Simulation summary

crystal & space group & case & theory & remark & result \\
\hline
ordered Ga$_{0.5}$Al$_{0.5}$P(11$\bar{2}$0) surface & R$\bar{3}$m, #166 & t$_{film}$ = 3.8 Å & DFT-HSE06 & - & ionization potential 5.51 eV \\
NbGe & P213 & (001) surface, 10.2 Å film & DFT (LDA) & - & work function 4.35 eV \\
BaCu$_2$InSe$_4$ & I$\bar{4}$2m, #121 & - & DFT-r2SCAN & - & density of states within about 0.4 eV of the Fermi level 0.319 states/eV per atom \\
V$_2$ReMoS$_8$ & Pmm2, #25 & neutral Mo self-interstitial (Mo$_\text{i}$), 24-atom supercell, elemental reference states & TM & doubtful: it includes the strain energy of another functional's geometry & formation energy 2.24 eV \\
TiRu$_3$RhAl$_3$ & P4mm, #99 & substitutional Mo impurity at the Ti site (Mo$_\text{Ti}$), 1 out of 4 & r2SCAN+rVV10 & doubtful: it includes the strain energy of another functional's geometry & substitution energy 2.07 eV \\
VNbCSn & P$\bar{3}$m1, #164 & neutral H in an interstitial position (H$_\text{i}$), 32-atom simulation cell & DFT-HSE06 & - & density of states within about 0.4 eV of the Fermi level 0.430 states/eV per atom \\
Sb$_2$SnTe$_4$Se & P1, #1 & - & MS-B86bl & doubtful: it includes the strain energy of another functional's geometry & energy of mixing from Sb2SnSe5 and Sb2SnTe5 in the P1 structure 5.383 meV/atom \\
BaMgIn3 & I4mm & - & DFT-r2SCAN & - & density of states within about 0.4 eV of the Fermi level 0.329 states/eV per atom \\